Computed values

PtCoRh3Ni3 intermetallic (space group No. 25) | r2SCAN | mean distance from Rh to its 12 nearest neighbours 2.617 Å
Ru2IrRhCo intermetallic (space group No. 15) | PBEsol | mean distance from Rh to its 12 nearest neighbours 2.663 Å | mean distance from Ir to its 12 nearest neighbours 2.664 Å